DFT results

## PdPt3S4 (P42/m)
HSE06 results
computed smallest direct band-gap energy E<sub>g</sub>,dir: 1.02 eV

## orthorhombic Mo<sub>2</sub>OF<sub>4</sub> (Cmmm, no. 65)
r2SCAN+U results
computed smallest direct band-gap energy E<sub>g</sub>,dir: 2.48 eV

## orthorhombic IrSeI (Pnma, no. 62)
HSE06 results
computed smallest direct band-gap energy E<sub>g</sub>,dir: 0.88 eV

## orthorhombic RbPbBr<sub>3</sub> (rubidium lead tribromide) (Pnma, no. 62)
HSE06 results
computed smallest direct band-gap energy E<sub>g</sub>,dir: 4.29 eV

## RbH3S2 (Cmc21)
HSE06 results
computed smallest direct band-gap energy E<sub>g</sub>,dir: 4.84 eV

## Ba2PbThO6 (Fm-3m)
HSE06 results
computed smallest direct band-gap energy E<sub>g</sub>,dir: 4.59 eV

## Fe2O3 (C2/c)
HSE06+D3 results
computed smallest direct band-gap energy E<sub>g</sub>,dir: 3.39 eV
mass per unit volume: 4.92 g/cc
experiment: Fe2O3 (corundum, R-3c): smallest direct gap = 2.58 eV (photoelectrochemical spectral response); Fe2O3 (γ (maghemite)): density = 5 g/cm³

## tetragonal Na<sub>4</sub>Li(CN)(CN<sub>2</sub>)<sub>2</sub> (I4mm, no. 107)
HSE06 results
computed smallest direct band-gap energy E<sub>g</sub>,dir: 4.85 eV

## orthorhombic AgHgSbSeS<sub>2</sub> (Cmc2<sub>1</sub>, no. 36)
r2SCAN+rVV10 results
computed smallest direct band-gap energy E<sub>g</sub>,dir: 1.20 eV

## trigonal KBe<sub>2</sub>Br<sub>2</sub>F<sub>3</sub> (P321, no. 150)
HSE06 results
computed smallest direct band-gap energy E<sub>g</sub>,dir: 6.27 eV
mass per unit volume: 2.46 g/cc

## orthorhombic Sr(BrO<sub>3</sub>)<sub>2</sub> (strontium bromate) (Fdd2, no. 43)
HSE06 results
computed smallest direct band-gap energy E<sub>g</sub>,dir: 6.22 eV

## Cs2KBiF6 (Fm-3m)
HSE06 results
computed smallest direct band-gap energy E<sub>g</sub>,dir: 6.44 eV
mass per unit volume: 4.59 g/cc
energy above the lowest-energy combination of other phases: 6 meV atom⁻¹